Calculated properties

hexaindium heptasulfide (In6S7) (space group P21/m), neutral In vacancy (V(In)), indium-rich environment
functional: DFT (r2SCAN)
defect formation enthalpy ΔH_f: 0.42 eV